Simulation summary

PBEsol gives tetragonal PdTa5 (P4/mmm, #123) a density of 16.30 g/cm³, a mean distance to the nearest neighbour of 2.807 Å, a lattice constant a of 3.282 Å, a lattice constant c of 9.564 Å and a mean distance from the Pd site to its 8 nearest neighbours of 2.808 Å. r²SCAN gives ZrCu2Ga2 (I4/mmm) a density of 7.729 g/cm³, a mean distance to the nearest neighbour of 2.493 Å, a lattice constant a of 3.862 Å, a lattice constant c of 10.31 Å and a mean distance from the Ga site to its 5 nearest neighbours of 2.378 Å. r²SCAN gives BaSrZn4In2Ga2 (Amm2) a density of 6.180 g/cm³, a mean distance to the nearest neighbour of 2.794 Å, a lattice constant a of 6.426 Å, a lattice constant b of 6.389 Å, a lattice constant c of 11.20 Å and a mean distance from the Zn site to its 8 nearest neighbours of 2.937 Å. r²SCAN predicts that trigonal ordered Na0.5Rb0.5TaS2 (P-3m1, #164) has a density of 6.446 g/cm³, a mean distance to the nearest neighbour of 2.630 Å, a lattice constant a of 3.426 Å, a lattice constant c of 15.17 Å and a mean distance from the Rb site to its 6 nearest neighbours of 3.207 Å. r²SCAN gives tetragonal BiHfZr (I4/mmm, #139) a density of 11.23 g/cm³, a mean distance to the nearest neighbour of 2.978 Å, a lattice constant a of 4.254 Å, a lattice constant c of 15.65 Å and a mean distance from the Hf site to its 5 nearest neighbours of 3.014 Å. r²SCAN predicts that MoNbAl6 (Cmmm) has a density of 4.756 g/cm³, a mean distance to the nearest neighbour of 2.687 Å, a lattice constant a of 5.382 Å, a lattice constant b of 8.451 Å, a lattice constant c of 5.385 Å and a mean distance from the Mo site to its 12 nearest neighbours of 2.792 Å. r²SCAN predicts that tetragonal Mo2Ru3Ti (P4/mmm, #123) has a density of 10.33 g/cm³, a mean distance to the nearest neighbour of 2.655 Å, a lattice constant a of 2.915 Å, a lattice constant c of 10.28 Å and a mean distance from the Mo site to its 14 nearest neighbours of 2.889 Å. r²SCAN gives Ga3BN4 (P-43m) a density of 5.827 g/cm³, a mean distance to the nearest neighbour of 1.752 Å, a lattice constant a of 4.285 Å, a mean distance from B to its 4 nearest neighbours of 1.641 Å and a mean distance from Ga to its 4 nearest neighbours of 1.937 Å. PBEsol gives TiPdS2 (R-3m) a density of 5.267 g/cm³, a mean distance to the nearest neighbour of 2.292 Å, a lattice constant a of 3.266 Å, a lattice constant c of 22.37 Å and a mean distance from the Ti site to its 6 nearest neighbours of 2.390 Å. HSE06 gives CsKSb2STe2Se (P1) a density of 3.949 g/cm³, a mean distance to the nearest neighbour of 2.787 Å, a lattice constant a of 6.956 Å, a lattice constant b of 7.101 Å, a lattice constant c of 7.459 Å and a mean distance from K to its 5 nearest neighbours of 3.512 Å. r2SCAN+D3(BJ) predicts that triclinic PdPtS8Sn2 (P-1, #2) has a density of 5.320 g/cm³, a mean distance to the nearest neighbour of 2.421 Å, a lattice constant a of 5.935 Å, a lattice constant b of 7.173 Å, a lattice constant c of 7.173 Å and a mean distance from Pd to its 6 nearest neighbours of 2.407 Å. When Ta2O5 (phase not stated) is measured, the density is 8.2 g/cm³ (given as specific gravity). rVV10 predicts that Ta2O5 (C2/m) has a density of 7.349 g/cm³, a mean distance to the nearest neighbour of 1.931 Å, a lattice constant a of 13.18 Å, a lattice constant b of 3.873 Å, a lattice constant c of 3.911 Å and a β of the conventional cell of 90.27 °.